DFT results

CdVF₆ (No. 148) by r2SCAN+U (remark: the magnetic order is undecided) → total magnetic moment per atom 0.12 μ_B/atom